With N12-SX, we obtain for trigonal BiSb5Se9 (space group P31m) a computed band gap of 0.69 eV.